H₂O* on Mo(111) by RPBE//rev-vdW-DF2 (remark: the same calculation in rev-vdW-DF2 missed its lab check) -> adsorption energy (negative if bound) -0.41 eV
free pair of neutral oxygen and vanadium atoms, lowest electronic state found, relative to the separate atoms by scalar-relativistic MP2 (remark: not checked against measurements) -> interaction energy (0.9 Å apart) 33.09 eV, interaction energy (1 Å apart) 16.46 eV, interaction energy (1.1 Å apart) 6.263 eV, interaction energy (1.2 Å apart) -0.164 eV, interaction energy (1.3 Å apart) -3.994 eV, interaction energy (1.4 Å apart) -5.985 eV